First-principles data

compound, system, method, remark, result
the reaction cyclo[CH2CH2CH2CH2CHCH]* → cyclo[CH2CH2CH2CHCHCH]* + H* on Ru(0001), -, r2SCAN+rVV10//rev-vdW-DF2, not checked against measurements, "energy change of the surface reaction, each species adsorbed on its own -0.72 eV"
reaction MoCp(CO)2(NO)* → Mo(CO)2(NO)* + (Cp)* on Mo(111), -, optB88-vdW//rev-vdW-DF2, this method puts whole depositions too far uphill, "energy change of the surface reaction, each species adsorbed on its own -0.19 eV"
a-Si3N4 surface bearing 4.3 NH2 groups and 4.3 NH groups per nm², "reaction N-H* + MoO2Cl2 → N-MoO2Cl* + HCl at a full inhibitor layer of butyltrihydroxysilane (bound by Si(nBu)(OH)3 + NH2* → SiC4H11O3* + NH3; 3.4 per nm²), slab cell with a surface area of 1.16 nm²", optB88-vdW//r2SCAN+rVV10, not checked against measurements; its edge-sharing tetrahedra may be unusually reactive; one patch of a glass that a learned potential made; other bonds change too; the separated products may be too high; the slab has a lower form, "reaction energy to the fully separated products, referenced to the separated reactants 1.54 eV"
bare TiN(100), "reaction pyridine → C5H4N* + H* (by C-H scission, on the surface's metal atoms), 1.16 nm² cell", optB88-vdW//r2SCAN+rVV10, not checked against measurements; its electronic state is in doubt, E(adsorbed products) − E(separated reactants) -0.56 eV
amorphous SiO2 with 4.1 × 10¹⁴ Si-CH3 groups/cm², "etch step (*O)3Si(CH3) + HCl(g) → (*O)2SiCl(CH3) + *OH (HCl breaking the Si-O back bond), reacting Si initially has nearest neighbors O at 1.61, 1.64 and 1.66 Å and C at 1.84 Å and loses its bond to the one at 1.66 Å, 1.45 nm² cell", HSE06-D3(BJ)//r2SCAN+rVV10 with a ωB97M-V cluster correction, not checked against measurements; may include the release of crowding strain; one patch of a glass that a learned potential made; one site of one small amorphous model, product energy minus the sum of the isolated reactant energies -0.97 eV
non-crystalline Al2O3 with 7.2 surface OH groups per square nanometer, "reaction [C3H4F3S]* + MoCl5 → Cl* + [C3H4F3S]MoCl4 at a full inhibitor layer of CF3C2H4SH (bound by CF3C2H4SH + OH* → C3H4SF3* + H2O; 2.7 per nm²), less one molecule per cell,, slab cell with a surface area of 1.11 nm²", r2SCAN+rVV10, not checked against measurements; one patch of a glass that a learned potential made; the slab has a lower form, "reaction energy to the fully separated products, referenced to the separated reactants -0.60 eV"
SiH3SiH2* → SiH3* + SiH2* on the Sc/Si-terminated ScSi(010) surface (lattice parameters c < a < b), -, rev-vdW-DF2, not checked against measurements; the program warned about an electronic state, "energy change of the surface reaction, each species adsorbed on its own -0.04 eV"
non-crystalline TiO2 with 4.1 surface OH groups per square nanometer, "reaction [C4H9O3P]H* + MoCl5 → [C4H9O3P]MoCl4* + HCl at a full inhibitor layer of butylphosphonic acid (bound by BuPO3H2 + OH* → PC4H10O3* + H2O; 3.4 per nm²), slab cell with a surface area of 1.46 nm²", rev-vdW-DF2//r2SCAN+rVV10, not checked against measurements; one patch of a glass that a learned potential made, "reaction energy to the fully separated products, referenced to the separated reactants 0.32 eV"
SiH2Cl2(ad) → SiHCl2(ad) + H(ad) on Co/Si-terminated CoSi(100) precovered with 8.5 × 10¹⁴ Cl atoms/cm², lateral cell area: 1.17 nm², r2SCAN+rVV10//rev-vdW-DF2, "not checked against measurements; the surface itself rearranges; it may split as it lands; the energy of spin polarization is rev-vdW-DF2's; the layer rearranges into a higher form than its reference, and a lower one may exist; the products may have a lower form, or attract; the slab's lower magnetic state isn't used", "energy change of the surface reaction, each species adsorbed on its own 1.06 eV"
the reaction CH2C(CH2)O* → CH2C(CH)O* + H* on Ir(111), -, rev-vdW-DF2, not checked against measurements, "energy change of the surface reaction, each species adsorbed on its own 0.57 eV"
H-terminated Si(110) (one H per surface Si atom), "etch step (*Si)SiF3 + HF(g) + NH3(g) → *SiH + NH3(g) + SiF4(g) (HF breaking the last Si-Si back bond, with NH3 as the proton's relay; once the site has reacted with 2 HF), 1.25 nm² slab model", RPBE//r2SCAN+rVV10, not checked against measurements; may include the relief of strain in an etched pit, E_rxn (non-interacting products minus non-interacting reactants) -3.29 eV; ΔE (separated reactants → adsorbed products) -3.07 eV; E_des (both gaseous products together) -0.22 eV
the reaction Rh(acac)* → Rh(CH3C(O)CHC(CH2)O)* + H* on Rh(111), acac: acetylacetonate, optB88-vdW//rev-vdW-DF2, this method puts whole depositions too far uphill, "energy change of the surface reaction, each species adsorbed on its own -0.42 eV"
bare Cu(111), "reaction ethanedithiol → HS* + C2H4* + HS* (in which further bonds part too; ethanedithiol = 1,2-ethanedithiol), 0.88 nm² cell", optB88-vdW//r2SCAN+rVV10, not checked against measurements; other bonds change too, E(adsorbed products) − E(separated reactants) -1.86 eV
WO2Cl* dissociation to WO2* + Cl* at the (110) surface of tungsten, -, r2SCAN+rVV10//rev-vdW-DF2, this method puts whole depositions too far uphill, "energy change of the surface reaction, each species adsorbed on its own -0.53 eV"